Simulation summary

orthorhombic Zn2CdMg2Se5 (space group No. 44)
functional: HISS
theoretical minimum direct band gap: 2.813 eV
directional harmonic mean hole mass ⟨1/m_h*⟩⁻¹: 0.552 m0

CrN (space group I4/m), Fe substituting for Cr, 1 in 12
functional: DFT (PBEsol)
energy of substitution: 0.8 eV

orthorhombic Zn3Ca2 (space group No. 71)
functional: HSEsol
theoretical bandgap: 0.0 eV

(110)-oriented cubic RhRuZrHf surface (space group No. 216), 9.1 Å film
functional: HLE17
density of states within about 0.2 eV of the Fermi energy: 0.656 states/eV per atom

orthorhombic Y2CsF7 (space group No. 65), neutral V_F center (site 1 of 3), 40-atom cell, from the pure elements
functional: SevenNet-l3i5 (machine-learned potential)
defect formation enthalpy ΔH_f: 4.7 eV

orthorhombic AuNa2Sb (space group No. 63), Ge_Sb center, 25% Ge
functional: optPBE-vdW
theoretical occupied-unoccupied gap: 0.000 eV

Cu6SnO8 (space group Fm-3m), neutral Cu interstitial, 30-atom cell
functional: r2SCAN+SOC
density of states within about 0.4 eV of the Fermi energy: 0.476 states/eV per atom

monoclinic Pt3K6GeC17N18 (space group No. 8)
functional: r2SCAN+SOC
theoretical width of the largest electronic gap close to E_F: 3.380 eV
theoretical occupied-unoccupied gap: 3.380 eV